Calculated properties

PBE0-D3(BJ) gives gaseous GaCl2(OSiH3) a minimum Ga-Cl distance from the central atom to a ligand of 2.098 angstrom, a longest Ga–Cl distance from central atom to ligand of 2.109 angstrom, a Ga-O bond distance, center to ligand of 1.747 angstrom, an IAO charge on the central Ga of 1.00 e and a Bader charge of the central Ga atom of 1.73 e.